According to rev-vdW-DF2, Ti4WIn3 [P4/mmm] has a density of states within about 0.2 eV of the Fermi level of 0.825 states/eV per atom. At the HSE06 level, white tin (tin) (-2.4% uniaxial strain along [100]) shows a density of states within about 0.2 eV of the Fermi level of 0.400 states/eV per atom, a mean Fermi velocity of 14.71 10⁵ m/s and a uniaxial stress, positive in tension of -1.493 GPa. At the r2SCAN level, ordered Mn2FeGe0.5Si0.5 [P-4m2] (at 16 GPa) (remark: doubtful) shows a density of states within about 0.2 eV of the Fermi level of 0.330 states/eV per atom, a spin polarisation near the Fermi level of 97.50 % and a largest spin moment on one atom of 2.871 μB. According to PBEsol, HfZrRu2P2 [P-4m2] has a density of states within about 0.2 eV of the Fermi level of 1.156 states/eV per atom, a shear modulus (Hill average) of 47.96 GPa, a Young's modulus (Hill average) of 131.9 GPa, an elastic constant C11 of 241.0 GPa, an elastic constant C12 of 141.6 GPa and an elastic constant C13 of 146.5 GPa. According to LDA (VWN), RuTa2W [Fm-3m] (remark: doubtful) has a density of states within about 0.2 eV of the Fermi level of 0.490 states/eV per atom and a mean Fermi velocity of 3.206 10⁵ m/s. At the WC level, AuIn2Pt5 [I4/mmm] (remark: doubtful: the average over energy may be far from the value at the Fermi level itself, and can even change the other way) shows a density of states within about 0.2 eV of the Fermi level of 0.557 states/eV per atom. According to r²SCAN+rVV10+SOC, PtZn2 [P-3m1] has a density of states within about 0.2 eV of the Fermi level of 0.394 states/eV per atom. At the r²SCAN+SOC level, Co2PbSc [Fm-3m] shows a density of states within about 0.2 eV of the Fermi level of 0.565 states/eV per atom, a largest spin moment on one atom of 0.982 μB and a largest orbital moment on one atom, in size of 0.044 μB. At the r2SCAN level, Al2B [P63/mmc] (on the lattice of Al2C) shows a density of states within about 0.2 eV of the Fermi level of 0.287 states/eV per atom. At the rev-vdW-DF2 level, AuCuMgSn [F-43m] shows a density of states within about 0.2 eV of the Fermi level of 0.301 states/eV per atom and a mean Fermi velocity of 9.509 10⁵ m/s. According to PBEsol+SOC, PoSn [F-43m] has a density of states within about 0.2 eV of the Fermi level of 0.384 states/eV per atom, a mean Fermi velocity of 5.426 10⁵ m/s, an elastic constant C11 of 23.26 GPa, an elastic constant C12 of 25.40 GPa and an elastic constant C44 of -8.91 GPa. According to PBEsol, ordered VSi0.75Ge0.25 [R3] has a density of states within about 0.2 eV of the Fermi level of 0.511 states/eV per atom. At the AM05 level, Nb2Ru3Co [R-3m] shows a density of states within about 0.2 eV of the Fermi level of 1.217 states/eV per atom. At the r²SCAN+rVV10+SOC level, CN3Ti4 [I4/mmm] (on the lattice of Zr4CN3) shows a density of states within about 0.2 eV of the Fermi level of 0.401 states/eV per atom. According to r²SCAN+SOC, Ga3In2N3Sb2 [R3m] (remark: doubtful) has a density of states within about 0.2 eV of the Fermi level of 0.154 states/eV per atom. According to HSE12s, MgSn8 [I4/mmm] (on the lattice of MgIn8) (remark: doubtful) has a density of states within about 0.2 eV of the Fermi level of 0.501 states/eV per atom.